DFT results

With DFT (r2SCAN), we obtain for Co diffusion along the Σ7 (0001) twist grain boundary in hcp Ru (remark: this method missed its lab check) a diffusion activation energy along [3-1-20], including any defect formation of 3.45 eV, a diffusion activation energy along [-15-40], including any defect formation of 3.45 eV, a minimum activation energy over directions, referenced to bulk diffusion of -1.35 eV and an activation energy in the easiest direction minus the bulk value, plus the segregation energy of -1.68 eV.